SG4 gives Pb5Bi2OSe (space group P4/mmm) (on the lattice of Ba5Bi2OSe) an average DOS within approximately ±0.2 eV of the Fermi level of 0.230 states/eV per atom.
DFT-HSE06 gives 211 MAX phase Ta₂AlC (at 15 GPa) an average DOS within approximately ±0.2 eV of the Fermi level of 0.253 states/eV per atom.